Formula  Space group  Case  Method  Product ρλ of resistivity and mean free path (constant mean free path, along a) [×10⁻¹⁶ Ω m²]  Product ρλ of resistivity and mean free path (constant mean free path, along c) [×10⁻¹⁶ Ω m²]  Product ρλ of resistivity and mean free path (constant mean free path, from the conductivity's mean over directions) [×10⁻¹⁶ Ω m²]
hexagonal Pt9Cu3B5  No. 189  r2SCAN lattice parameters and atomic positions  r2SCAN + SOC  67.7  11.5  25.8